compound; symmetry; method; result
CoVO4; Cmcm; r2SCAN+U; "elastic constant (C11) 287 GPa; elastic constant (C12) 101 GPa; elastic constant (C13) 72.9 GPa; elastic constant (C22) 179 GPa; elastic constant (C23) 55.7 GPa; elastic constant (C33) 208 GPa"
Sr2YS3; P-3m1; r2SCAN meta-GGA; "reflectance (450 nm) 8 %; reflectance (550 nm) 3 %; reflectance (633 nm) 14 %; reflectance (650 nm) 18 %"